zinc-blende SiGe [F-43m, No. 216], (110) in-plane biaxial strain of -1.6% by Tersoff (force field) → E_strained − E_unstrained 6.718 meV per atom, average in-plane stress (tensile positive) -3.238 GPa
WMoS2Se2 [P-6m2, No. 187], +2% [1-100] uniaxial strain, lateral dimensions fixed by PET-OMat-S+D3(BJ) (machine-learned potential) → E_strained − E_unstrained 4.508 meV per atom, σ (uniaxial, tension positive) 3.793 GPa
GeSi5N8 [R-3m, No. 166], +2.4% biaxial strain in (0001), no Poisson relaxation by DFT-PBE → E_strained − E_unstrained 21.91 meV per atom, average in-plane stress (tensile positive) 16.14 GPa
GeZrO4 [Cmmm], +2% uniaxial strain along [010], other dimensions held by WC → E_strained − E_unstrained 6.251 meV per atom, σ (uniaxial, tension positive) 8.724 GPa
CdZnO2 [P-4m2], +1.5% uniaxial strain along [100] by revPBE+D3 → E_strained − E_unstrained 0.708 meV per atom, σ (uniaxial, tension positive) 0.849 GPa
AlF3 [Pm-3m, No. 221], +2% biaxial strain in (001), no Poisson relaxation by WC → E_strained − E_unstrained 9.433 meV per atom, average in-plane stress (tensile positive) 6.097 GPa
3C-AlN, (111) in-plane biaxial strain of -1% by DFT-PBEsol → E_strained − E_unstrained 3.398 meV per atom, average in-plane stress (tensile positive) -5.127 GPa
Ge3N4 [P31c], -1.6% biaxial strain in the (0001) plane by PET-OMAD-S (machine-learned potential) → E_strained − E_unstrained 6.821 meV per atom, average in-plane stress (tensile positive) -5.523 GPa